DFT results

We ran r2SCAN on Fe2Co2Pt [R3m] and found that its lattice constant a is 2.666 Å and its lattice constant c is 30.42 Å.

We ran HSE06 on Sn substituting for Ge in Ge2N2O [Cm] (1 in 12) and found that its lattice constant a is 5.825 Å, its lattice parameter b is 9.440 Å, its lattice constant c is 5.174 Å, its average bond length at the dopant site (4 nearest neighbors) is 1.981 Å and its relative change in mean atomic volume is 2.380 %.

We ran PBEsol on a (10-11) film of Sr4In2Ga (about 14 Å thick (on the ordered crystal's own axes)) and found that its lattice constant a is 5.582 Å, its lattice parameter b is 18.63 Å, its mean nearest-neighbour distance is 3.323 Å and its height difference Δz between the highest and lowest atoms is 12.79 Å.

We ran PBEsol on substitutional Mg on the Zn site in Zr2CoZn [P4/mmm] (sublattice concentration 1/8) and found that its lattice constant a is 3.217 Å, its lattice constant c is 6.530 Å, its average bond length at the dopant site (8 nearest neighbors) is 2.909 Å and its relative change in mean atomic volume is 1.010 %.

We ran PBEsol on substitutional vanadium on the W site in β-WO3 [Pbcn] (sublattice concentration 1/8) and found that its lattice constant a is 7.621 Å, its lattice parameter b is 7.618 Å, its lattice constant c is 7.473 Å, its average bond length at the dopant site (6 nearest neighbors) is 1.896 Å and its relative change in mean atomic volume is -0.954 %.

We ran r2SCAN on substitutional Zn on the Nb site (site 3 of 3) in Nb5Si3 [Fmmm] (sublattice concentration 1/20) and found that its lattice constant a is 9.327 Å, its lattice parameter b is 9.299 Å, its lattice constant c is 11.88 Å, its average bond length at the dopant site (11 nearest neighbors) is 2.890 Å and its relative change in mean atomic volume is -0.033 %.

We ran r2SCAN on Al substituting for Fe in FeCo2Ga [Fm-3m] (1 in 8) and found that its lattice constant a is 5.673 Å, its average bond length at the dopant site (8 nearest neighbors) is 2.475 Å and its relative change in mean atomic volume is 0.099 %.

When Al substituting for In in TiAl3-type Pd3In [I4/mmm] (1 in 8) is calculated with r2SCAN, the lattice constant a is 4.112 Å, the lattice constant c is 7.481 Å, the average bond length at the dopant site (12 nearest neighbors) is 2.772 Å and the relative change in mean atomic volume is -1.077 %.

We ran r2SCAN on BaCoS2O8 [R-3] and found that its lattice constant a is 4.895 Å and its lattice constant c is 21.95 Å.

When Mg2Pd2Ga3 [C2/m] is calculated with r2SCAN, the lattice constant a is 9.307 Å, the lattice parameter b is 4.096 Å, the lattice constant c is 6.661 Å, the mass density is 6.585 g/cc, the mean nearest-neighbour distance is 2.577 Å and the β angle of the conventional unit cell is 110.8 °.

We ran r2SCAN on Ga4AlAs3Sb2 [R3m] and found that its lattice constant a is 4.153 Å, its lattice constant c is 50.82 Å, its mass density is 5.082 g/cc, its mean nearest-neighbour distance is 2.504 Å and its smallest interatomic separation is 2.456 Å.

When substitutional Tl on the In site (3-fold site) in Ba2AgIn2 [C2/m] (sublattice concentration 1/12) is calculated with r2SCAN, the lattice constant a is 12.91 Å, the lattice parameter b is 5.295 Å, the lattice constant c is 10.33 Å, the average bond length at the dopant site (3 nearest neighbors) is 3.010 Å and the relative change in mean atomic volume is 0.217 %.

We ran r2SCAN on cubic perovskite SrNiO3 and found that its lattice constant a is 3.801 Å.

When substitutional Zn on the Cd site in chalcopyrite CdSiP2 (with 25% zinc) is calculated with HSE06, the lattice constant a is 5.618 Å, the lattice constant c is 10.50 Å, the average bond length at the dopant site (4 nearest neighbors) is 2.440 Å and the relative change in mean atomic volume is -2.500 %.

We ran r2SCAN on Cu4BiP10 [R3m] and found that its lattice constant a is 7.332 Å and its lattice constant c is 17.77 Å.

When Ge substituting for As in SrZrAs2O8 [C2/m] (1 in 6) is calculated with HSE06, the lattice constant a is 8.695 Å, the lattice parameter b is 5.609 Å, the lattice constant c is 7.534 Å, the average bond length at the dopant site (4 nearest neighbors) is 1.750 Å and the relative change in mean atomic volume is 0.421 %.

We ran r2SCAN on substitutional Al on the B site (9-fold site) in Ba2Pd5B4 [C2/m] (sublattice concentration 1/12) and found that its lattice constant a is 10.56 Å, its lattice parameter b is 5.658 Å, its lattice constant c is 7.767 Å, its average bond length at the dopant site (2 nearest neighbors) is 2.119 Å and its relative change in mean atomic volume is 2.734 %.

When Pt3Te8 [R-3] is calculated with r2SCAN, the lattice constant a is 9.473 Å, the lattice constant c is 11.08 Å, the mass density is 9.293 g/cc, the mean nearest-neighbour distance is 2.706 Å and the smallest interatomic separation is 2.697 Å.

When TaAlB [Cmcm] is calculated with r2SCAN, the lattice constant a is 3.313 Å, the lattice parameter b is 14.57 Å, the lattice constant c is 3.093 Å, the mass density is 9.734 g/cc, the mean nearest-neighbour distance is 2.226 Å and the smallest interatomic separation is 1.795 Å.

We ran r2SCAN on CsRbH2 [P4/mmm] and found that its lattice constant a is 3.704 Å and its lattice constant c is 7.406 Å.

We ran r2SCAN on Ga6NP5 [C222] and found that its lattice constant a is 5.304 Å, its lattice parameter b is 15.81 Å and its lattice constant c is 5.295 Å.

We ran HSE06 on CaAg2O4 [I41/a] and found that its lattice constant a is 5.964 Å and its lattice constant c is 9.996 Å.

When YPd6Sb [P4/mmm] is calculated with r2SCAN, the lattice constant a is 5.710 Å and the lattice constant c is 4.098 Å.

When CdAl4P4Se [R3m] is calculated with r2SCAN, the lattice constant a is 3.924 Å and the lattice constant c is 49.14 Å.

We ran r2SCAN on substitutional Ge on the Al site (next to 3 P and 1 Sb) in Ga2Al2P3Sb [P3m1] (with 12.5% germanium) and found that its lattice constant a is 3.985 Å, its lattice constant c is 13.08 Å, its average bond length at the dopant site (4 nearest neighbors) is 2.523 Å and its relative change in mean atomic volume is 0.440 %.

When MgY2Rh [P4/mmm] is calculated with r2SCAN, the lattice constant a is 3.482 Å and the lattice constant c is 7.941 Å.

We ran r2SCAN on substitutional Sb on the Zr site in monoclinic ZrO2 [P21/c] (sublattice concentration 1/16) and found that its lattice constant a is 5.162 Å, its lattice parameter b is 5.222 Å, its lattice constant c is 5.353 Å, its average bond length at the dopant site (7 nearest neighbors) is 2.210 Å and its relative change in mean atomic volume is 0.586 %.

We ran PBEsol on substitutional Sb on the Ge site (14-fold site) in MnRu4Ge3 [I4/mmm] (sublattice concentration 1/12) and found that its lattice constant a is 4.245 Å, its lattice constant c is 11.98 Å, its average bond length at the dopant site (14 nearest neighbors) is 2.802 Å and its relative change in mean atomic volume is 1.613 %.

We ran r2SCAN on substitutional Ge on the C site in MgLa2MnC [P4/mmm] (sublattice concentration 1/6) and found that its lattice constant a is 5.565 Å, its lattice constant c is 4.039 Å, its average bond length at the dopant site (2 nearest neighbors) is 2.346 Å and its relative change in mean atomic volume is 5.851 %.

When Sn3Ge5 [Fmm2] is calculated with r2SCAN, the lattice constant a is 8.495 Å, the lattice parameter b is 8.519 Å and the lattice constant c is 12.06 Å.

When Sr2Cu4AlGe3 [P-4m2] is calculated with r2SCAN, the lattice constant a is 4.194 Å and the lattice constant c is 10.43 Å.

We ran r2SCAN on substitutional Cu on the Al site in NiAs-type AlAs (with 16.7% copper) and found that its lattice constant a is 3.779 Å, its lattice constant c is 5.757 Å, its average bond length at the dopant site (6 nearest neighbors) is 2.601 Å and its relative change in mean atomic volume is -1.487 %.